crystal  system  theory  remark  result
bare (111)-oriented silver surface  ordered monolayer of the thiol C11H24S (R-SH → RS* + ½ H2, R = undecyl), 5.56 molecules/nm², 2 per cell  r2SCAN+rVV10 on rev-vdW-DF2 geometries  not checked against measurements  bare-substrate work function 4.53 eV
initially bare Ge(100), with buckled dimers (p(2×2)), after adsorbing 3.1 F per nm²  1.28 nm² cell  r2SCAN+rVV10  from a provisional projection  mean F-Ge ICOHP for added fluorine bonded to 1 Ge -6.85 eV; mean fluorine–germanium bond order (ICOBI) for added fluorine bound to 1 Ge 0.67
gas-phase dissociative ionization e⁻ + Nb(NtBu)Br2 → NbBr2 + NtBu⁺ (rearranged) + 2 e⁻  -  PBE0-D3(BJ)//ωB97X-D3(BJ)  not checked against measurements  thermochemical threshold at 0 K 11.17 eV
fluorine interstitial (F_i) in amorphous In-Zn oxide with In:Zn = 1:2  charge -1, as a fluoride ion, with F bonded to Zn at 2.08 Å, Zn at 2.26 Å, Zn at 2.29 Å, Zn at 2.31 Å  r2SCAN meta-GGA  a learned potential made the glass  maximum harmonic wavenumber ν̃_max of the defect atoms, host held fixed 294 1/cm; Bader charge of that F -0.80 e
an N vacancy near the interface of Si4O5N2 on Si(001)  0.6 Å into the Si from interface 1, at a site bonded to 3 Si  HSE06 hybrid DFT  one site in one model; the carrier is trapped on other atoms nearby; this method missed its lab check  +1/0 trap level above the silicon valence band edge 0.06 eV; (+1/0) charge transition level below the CBM of Si 1.06 eV; trap energy ET − EV for the +1/0 transition, with respect to the a-Si₄O₅N₂ valence band 2.56 eV; energy from the +1/0 transition level up to the amorphous Si₄O₅N₂ CBM 3.44 eV; 0/-1 trap level above the silicon valence band edge 0.43 eV; (0/-1) charge transition level below the CBM of Si 0.70 eV
solution-phase reaction HF + Si(OH)₃(SiH₂OH) → SiH₂F(OH) + SiH(OH)₃ (solvent: water)  purely implicit solvation in pure water, undissociated molecules at 1 M  LC-ωPBE-D3(BJ)/SMD//B3LYP-D4  checked against only a few measurements; the continuum hydrates HF too weakly  reaction Gibbs energy ΔrG at 25 °C -152.6 kJ/mol
H_i in a-In-Ga-Zn-O (In:Ga:Zn = 5:1:6)  model 7 (162 atoms/cell), Fermi level at EC, reservoir ½H₂  DD-PBE0  a learned potential made the glass; the activation energy is too high, to judge by measurements  formation plus migration energy for long-range diffusion, from the lowest-energy site, charge state +1 0.23 eV
polar orthorhombic (Pca21) ZrO₂ with Sc on 9.38% of the cation sites and V on 9.38% of the cation sites  fully relaxed, single Zr₂₆Sc₃V₃O₆₄ SQS  r2SCAN meta-GGA  not checked against measurements  theoretical electronic band gap (counting any defect levels) 2.08 eV
aqueous-phase conversion of H₃PO₄ and Si(OH)₃(OAs(OH)₂) to Si(OH)₃(OP(O)(OH)₂) and As(OH)₃  purely implicit solvation in pure water, undissociated molecules at 1 M  LC-ωPBE-D3(BJ)/SMD//B3LYP-D4  checked against only a few measurements  reaction Gibbs energy ΔrG at 25 °C -1.2 kJ/mol
amorphous mixed oxide of indium, gallium and zinc in the atomic proportions 1:1:4  Zn atom (bonded to 4 O; 3.74 Å from the defect) at an O vacancy holding one H (charge -1; as H on metal; the missing O was bonded to 1 Ga and 2 Zn; nearest metals Zn at 1.6 Å, Zn at 1.7 Å, Zn at 2.1 Å, Zn at 2.2 Å and Zn at 3.3 Å)  r2SCAN meta-GGA  such values missed their lab check; a learned potential made the glass; it may ionize in a larger cell; metals trap two of the electrons, and in HSE06 such forms are almost never as stable as charge +1; includes a lasting rearrangement of the glass  ⁶⁷Zn quadrupole coupling constant (C_Q) -22.2 MHz; η (EFG) 0.86
bare (111)-oriented copper surface  C atom (in C2H6Si; bonded to 3 H and Si; one of 2 alike) of the adsorbed product of the step SiMe3* → SiMe2* + Me* (earlier: SiMe3(NMe2) dissociates at its bond to NMe2), surface coverage 1.14 nm⁻²  r2SCAN on r2SCAN+rVV10 geometries  the product may have lower forms  ground-state Bader charge of C -0.72 e; Bader charge of C with the core hole (hole charge included) -1.35 e; adsorbate's uptake of Bader electrons in response to core ionisation (overstates the charge transfer) 0.81
Pt(111) with 3.7 O per nm² on its terrace  etch step *PtO + *O → PtO2(g) (the Pt is an adatom, and takes O from the terrace), 1.07 nm² cell  rev-vdW-DF2//r2SCAN+rVV10  not checked against measurements; its electronic state is in doubt  E_rxn to the isolated products 1.54 eV